First-principles data

We ran DFT-HSE06 on Te_P (next to 3 Cu and 6 Mn) in La2Cu9Mn3P7 (P-6) (1 in 14) (remark: not the ground state) and found that its net spin magnetic moment per cell is 28.9 μ_B and its maximum local spin moment is 4.329 μ_B. We ran TASK on Ga_Ti in lithium niobate-type MgTiO3 (1 in 8) and found that its net spin magnetic moment per cell is 1 μ_B and its maximum local spin moment is 0.196 μ_B. We ran r2SCAN+D3(BJ)-ATM on Cd_In in Y2ScInN4 (Pmm2) (1 in 4) (remark: doubtful: the moment doesn't fit the electron count, so bands are partly filled on this k-mesh) and found that its net spin magnetic moment per cell is 0.639 μ_B and its maximum local spin moment is 0.114 μ_B. When v_V^{0} (site 1 of 2) in MgV2HfO6 (R3) (40-atom cell) is calculated with DFT-PBEsol, the net spin magnetic moment per cell is 11 μ_B and the maximum local spin moment is 1.464 μ_B. We ran DFT-PBEsol on F substituting for O (4-fold site) in Ba2Sc2O5 (Cm) (1 in 20) and found that its net spin magnetic moment per cell is 1 μ_B and its maximum local spin moment is 0.069 μ_B. When Pd_Ga in Ga2Se2Te (I41md) (1 in 12) is calculated with DFT-PBEsol (remark: doubtful: the moment doesn't fit the electron count, so bands are partly filled on this k-mesh), the net spin magnetic moment per cell is 0.556 μ_B and the maximum local spin moment is 0.185 μ_B. When Cl_O (site 1 of 3) in La2HfO5 (C2/c) (2.5% Cl) is calculated with DFT-r2SCAN, the net spin magnetic moment per cell is 1 μ_B and the maximum local spin moment is 0.054 μ_B. When Rb6Ag3Cr3Se2Cl16 (P1) (close pair) is calculated with HLE17, the net spin magnetic moment per cell is 9 μ_B and the maximum local spin moment is 3.407 μ_B. When a neutral Cd interstitial in Cd3SSe2 (P63mc) (48-atom cell) is calculated with DFT (LDA), the net spin magnetic moment per cell is 0.032 μ_B and the maximum local spin moment is 0.005 μ_B. When Ti_Pb^{0} (site 2 of 3) in Pb3Zr2TiO9 (P3m1) (30-atom cell) is calculated with r2SCAN+rVV10, the net spin magnetic moment per cell is 2 μ_B and the maximum local spin moment is 1.045 μ_B. We ran DFT-PBEsol on vanadium incorporated on the Mo sublattice in CaMo2O4 (Imma) (1 in 8) (remark: doubtful: the cell isn't fully relaxed) and found that its net spin magnetic moment per cell is 0.056 μ_B and its maximum local spin moment is 1.641 μ_B. When Sb_Se in wurtzite MgSe (1 in 24) is calculated with WC, the net spin magnetic moment per cell is 1 μ_B and the maximum local spin moment is 0.563 μ_B. When V_Zr^{0} in Mg2ZrO4 (C2/m) (42-atom cell) is calculated with WC, the net spin magnetic moment per cell is 4 μ_B and the maximum local spin moment is 0.774 μ_B. We ran PBEsol+SOC on Fe_Ni in MgCeNi4 (F-43m) (1 in 32) (remark: doubtful: the moment doesn't fit the electron count, so bands are partly filled on this k-mesh) and found that its net spin magnetic moment per cell is 2.73 μ_B, its maximum local spin moment is 2.055 μ_B and its largest magnitude of the atomic orbital moment μL is 0.125 μ_B. When Ge substituting for P (site 2 of 2) in LiTiP2O7 (P21) (1 in 8) is calculated with vdW-DF-C09, the net spin magnetic moment per cell is 3 μ_B and the maximum local spin moment is 0.811 μ_B. When P_Te in Rb4HfTe4 (I-42m) (1 in 16) is calculated with DFT-r2SCAN, the net spin magnetic moment per cell is 1 μ_B and the maximum local spin moment is 0.426 μ_B.